Computed values

crystal & symmetry & method & photon-energy span of the hyperbolic band [eV] & metric chroma (C*) & L* colour parameter & colour coordinate a* & b* color value (+ yellow, − blue) & minimum plasma energy over polarizations [eV] \\
\hline
RhOs$_{4}$NbSc$_{4}$ & P4/m & r2SCAN & 0.00 & 3 & 76 & 2 & -3 & 5.26 \\